Calculated properties

## SrCu2O3 (Cmmm), -1.2% biaxial strain in the (010) plane
DFT-r2SCAN results
volume: 13.0 Å³ per atom

## siderite (FeCO3) (R-3c), +4.5% shear strain between [1-100] and [0001]
DFT-PBEsol results
mean distance to the nearest neighbour: 1.451 Å
shortest distance from Fe to its first shell of neighbours: 2.075 Å
longest distance from Fe to its first shell of neighbours: 2.144 Å